Calculated properties

According to r²SCAN, a Zn atom (neighbours O at 1.84, 1.90 and 1.93 Å; H at 1.74 Å; nearest metal Ga at 2.91 Å; 1.74 Å from the defect) at interstitial H (charge 0; as H on metal; nearest metals Zn at 1.7 Å, In at 2.6 Å, In at 2.8 Å, In at 3.0 Å and Ga at 3.2 Å) in reduced-density amorphous InGaZnO4 (ρ = 4.75 g cm⁻³) (remark: a learned potential made the glass; the structure isn't a minimum in HSE06; the isotropic part lacks core polarization; this form is never the stable one in HSE06) has an a_iso(⁶⁷Zn) of -60.2 MHz, a principal ⁶⁷Zn hyperfine coupling constant of smallest magnitude of -34.4 MHz, a ⁶⁷Zn hyperfine principal value (intermediate in magnitude) of -68.9 MHz and a largest-magnitude principal value of the ⁶⁷Zn hyperfine tensor of -77.2 MHz.
According to HSE06 on r²SCAN geometries, a Zn atom (neighbours O at 1.92, 1.99, 2.02 and 2.04 Å; H at 1.74 Å; nearest metal Zn at 2.82 Å; 1.74 Å from the defect) at interstitial H (charge 0; as H on metal; nearest metals Zn at 1.7 Å, Zn at 1.8 Å, Zn at 1.9 Å, Zn at 2.8 Å and Zn at 3.5 Å) in Ga-Zn-O in the amorphous phase (Ga:Zn at. ratio 1:2) (remark: a learned potential made the glass; the structure isn't a minimum in HSE06; the isotropic part lacks core polarization; this form is never the stable one in HSE06) has an a_iso(⁶⁷Zn) of -43.4 MHz, a principal ⁶⁷Zn hyperfine coupling constant of smallest magnitude of -35.3 MHz, a ⁶⁷Zn hyperfine principal value (intermediate in magnitude) of -39.9 MHz and a largest-magnitude principal value of the ⁶⁷Zn hyperfine tensor of -55.1 MHz.
According to HSE06 on r²SCAN geometries, a Zn atom (neighbours O at 1.92, 1.95 and 1.96 Å; nearest metal Zn at 2.53 Å; 2.18 Å from the defect) with the most spin in its sphere at an O vacancy (charge +1; the missing O was bonded to 5 Zn; nearest metals Zn at 2.2 Å, Zn at 2.2 Å, Zn at 2.3 Å, Zn at 2.4 Å and Zn at 2.7 Å) in Ga-Zn-O in the amorphous phase (Ga:Zn at. ratio 1:5) (remark: not checked against measurements; a learned potential made the glass; it may ionize in a larger cell; the isotropic part lacks core polarization; this form is never the stable one in HSE06) has an a_iso(⁶⁷Zn) of 254 MHz, a principal ⁶⁷Zn hyperfine coupling constant of smallest magnitude of 242 MHz, a ⁶⁷Zn hyperfine principal value (intermediate in magnitude) of 246 MHz and a largest-magnitude principal value of the ⁶⁷Zn hyperfine tensor of 273 MHz.
At the r²SCAN level, a Zn atom (neighbours O at 1.94, 1.97, 1.97 and 2.15 Å; nearest metal Ga at 2.73 Å; 2.83 Å from the defect) at an O vacancy (charge +1; the missing O was bonded to 1 In, 1 Ga and 2 Zn; nearest metals Zn at 1.8 Å, Zn at 1.9 Å, Ga at 2.3 Å, In at 2.5 Å and Zn at 2.8 Å) in a-InGaZnO (In:Ga:Zn = 1:3:6) (remark: not checked against measurements; a learned potential made the glass; the isotropic part lacks core polarization; this form is never the stable one in HSE06) shows an a_iso(⁶⁷Zn) of -5.1 MHz, a principal ⁶⁷Zn hyperfine coupling constant of smallest magnitude of -2.6 MHz, a ⁶⁷Zn hyperfine principal value (intermediate in magnitude) of -5.9 MHz and a largest-magnitude principal value of the ⁶⁷Zn hyperfine tensor of -6.8 MHz.
According to HSE06 on r²SCAN geometries, a Zn atom (neighbours O at 1.95, 1.98, 2.04 and 2.10 Å; nearest metal Zn at 2.85 Å; 3.1 Å from the defect) at an O vacancy holding one H (charge 0; as H on metal; the missing O was bonded to 1 In and 2 Zn; nearest metals In at 1.6 Å, Zn at 2.2 Å, Zn at 2.4 Å, Zn at 3.1 Å and Ga at 3.4 Å) in a-InGaZnO (In:Ga:Zn = 1:1:2) (remark: not checked against measurements; a learned potential made the glass; it may ionize in a larger cell; the isotropic part lacks core polarization; this form is never the stable one in HSE06) has an a_iso(⁶⁷Zn) of 5.1 MHz, a principal ⁶⁷Zn hyperfine coupling constant of smallest magnitude of 4.9 MHz, a ⁶⁷Zn hyperfine principal value (intermediate in magnitude) of 5.0 MHz and a largest-magnitude principal value of the ⁶⁷Zn hyperfine tensor of 5.4 MHz.
According to LAK on r²SCAN geometries, a Zn atom (neighbours O at 1.86, 1.92 and 1.96 Å; H at 1.77 Å; nearest metal Zn at 3.06 Å; 1.77 Å from the defect) at interstitial H (charge 0; as H on metal; nearest metals Zn at 1.8 Å, Zn at 1.9 Å, Zn at 3.0 Å, Ga at 3.2 Å and Zn at 3.3 Å) in Ga-Zn-O in the amorphous phase (Ga:Zn at. ratio 1:1) (remark: a learned potential made the glass; the structure isn't a minimum in HSE06; the isotropic part lacks core polarization; this form is never the stable one in HSE06) has an a_iso(⁶⁷Zn) of -40.5 MHz, a principal ⁶⁷Zn hyperfine coupling constant of smallest magnitude of -18.4 MHz, a ⁶⁷Zn hyperfine principal value (intermediate in magnitude) of -46.7 MHz and a largest-magnitude principal value of the ⁶⁷Zn hyperfine tensor of -56.3 MHz.